NbVO₅ in P4/nmm / DFT-PBEsol / G_H: 47.13 GPa / Young's modulus (Voigt–Reuss–Hill average): 121.3 GPa / C11: 230.0 GPa / C12: 62.46 GPa / C13: 53.67 GPa
AgBi3Te4 in I4/mmm / MACE-MPA-0 (machine-learned potential) / G_H: 13.49 GPa / Young's modulus (Voigt–Reuss–Hill average): 36.24 GPa / C11: 87.01 GPa / C12: 18.36 GPa / C13: 14.20 GPa / C33: 79.02 GPa
Co₂PdPt in P1̄ / EAM (force field) / G_H: 51.10 GPa / Young's modulus (Voigt–Reuss–Hill average): 142.3 GPa / highest zone-center phonon frequency of the computed cell: 306.7 cm-1 / Poisson's ratio (Voigt–Reuss–Hill average): 0.392 / longitudinal sound speed in the polycrystalline material: 4.599 km/s / transverse sound velocity v_t of the polycrystalline aggregate: 1.939 km/s
TiRu₂NiAlSi in I4mm / PET-OMat-S (machine-learned potential) / G_H: 91.14 GPa / Young's modulus (Voigt–Reuss–Hill average): 237.7 GPa / highest zone-center phonon frequency of the computed cell: 410.9 cm-1 / ΔE_mix vs. P4mm TiRu₂NiAl₂ and P4mm TiRu₂NiSi₂: -28.93 meV atom⁻¹ / Poisson's ratio (Voigt–Reuss–Hill average): 0.304 / longitudinal sound speed in the polycrystalline material: 6.502 km/s